{"formula": "half-Heusler TaIrGe", "xc": "r²SCAN", "volume [Å³/atom]": 18}
{"formula": "MgGeAs2", "sg": "Pna21", "xc": "HSE", "volume [Å³/atom]": 25}
{"formula": "NaN3", "sg": "I4/mcm", "xc": "GGA-PBEsol", "volume [Å³/atom]": 12}
{"formula": "Tl2CdPbBr6", "sg": "R3", "xc": "GGA-PBEsol", "volume [Å³/atom]": 34}
{"formula": "Fr3TeS", "sg": "P-6", "xc": "r²SCAN", "volume [Å³/atom]": 50}
{"formula": "NaSr2AcTe2Se2", "sg": "P2/m", "xc": "HSE", "volume [Å³/atom]": 34}
{"formula": "Pt2Se2ClF3", "sg": "P1", "xc": "rVV10", "volume [Å³/atom]": 19}
{"formula": "ordered HfS0.5Se0.5Te", "sg": "Pm", "xc": "optB88-vdW", "volume [Å³/atom]": 28}